First-principles data

| formula | space group | case | method | result | lab value |
|---|---|---|---|---|---|
| tetragonal Ag1 Ga1 Mg2 Se4 | I-42m | - | G0W0 from r2SCAN | computed band gap by G0W0 2.95 eV | - |
| NbAl2 | P63/mmc | (11-21) surface | DFT (r2SCAN) | surface energy 1.6 J/m² | - |
| monoclinic Cs1 Ga1 P1 | C2/m | (2 0 -3) surface plane | r2SCAN+rVV10 | work function 1.9 eV | - |
| tetragonal Ag1 As2 In3 Te2 | P-4m2 | - | HSE06+D3 | energy of formation -0.3 eV per atom | - |
| hexagonal Al1 C2 Ta3 | P63/mmc | interstitial H atom | DFT (r2SCAN) | binding energy of one added H atom -0.51 eV; volume that one added H atom takes up 1.3 Å³; change of the cell's net moment with one H atom added 0.00 μB | - |
| cubic B6 Y1 | Pm-3m | - | DFT (r2SCAN) | shear modulus 86 GPa; Young's modulus 223 GPa | Young's modulus 383 GPa |
| monoclinic Cr2 Ga2 Mg1 Ni1 O8 | C2 | - | r2SCAN+U | volume 10 Å³ per atom | - |
| CaBe2Ge2-type SrPd2Sb2 | - | (1 0 3) surface plane | r2SCAN+rVV10 | work function 4.0 eV | - |
| triclinic Au1 Ba3 F32 La8 | P1 | - | PBE0 | energy of formation -4.0 eV per atom | - |
| monoclinic Cu2 P1 Se3 | P21/c | - | r2SCAN+rVV10 | shear modulus 15 GPa; Young's modulus 40 GPa | - |
| monoclinic I2 Se2 V1 | C2/m | (0 0 1) surface plane | DFT (r2SCAN) | ionization potential 5.8 eV | - |
| triclinic H64 Hf1 Sn15 | P1 | (0 1 1) surface plane | r2SCAN+rVV10 | surface energy 0.1 J/m² | - |
| rhombohedral Co4 Na1 O8 | R-3m | - | DFT (r2SCAN) | volume 12 Å³ per atom | - |
| rhombohedral La1 Ni2 Si1 | R-3m | (10-14) surface plane, no spin | DFT (r2SCAN) | work function 3.2 eV | - |
| tetragonal Ba1 Ca1 Na1 | P4/nmm | - | r2SCAN+rVV10 | shear modulus 7 GPa; Young's modulus 18 GPa | - |
| orthorhombic Ag6 Nd1 Zn6 | Immm | - | DFT (r2SCAN) | volume 17 Å³ per atom | - |
| monoclinic Ca1 Hg8 Mg7 O16 | C2/m | - | DFT (PBEsol) | bulk modulus 98 GPa | - |
| monoclinic Cu2 Se1 Sn1 Te3 Zn1 | Cm | (0 2 1) surface plane | r2SCAN+rVV10 | surface energy 0.5 J/m² | - |
| hexagonal K6 Se4 Zn1 | P63mc | - | DD-RSH-CAM with spin-orbit coupling | computed excess of the least direct gap over the band gap by DD-RSH-CAM 0.00 eV | - |
| K2SnCl6 | P21/c | - | DFT (r2SCAN) | computed band gap 3.4 eV | - |
| hexagonal Pd3 Zr7 | P63mc | (30-31) surface plane | DFT (r2SCAN) | surface energy 1.7 J/m² | - |
| hexagonal In1 N2 Zr3 | P63/mmc | - | DFT (PBEsol) | energy of formation -1.4 eV per atom | - |
| Ag4SiO4 | P42/n | - | an optimally tuned hybrid (PBE-based) | tuned share of exact exchange at short range 37.4 %; spread of the Wannier function that it's tuned on 0.92 Å² | - |
| tetragonal Cu1 Pd6 Sn2 | P42/mnm | - | DFT (r2SCAN) | volume 16 Å³ per atom | - |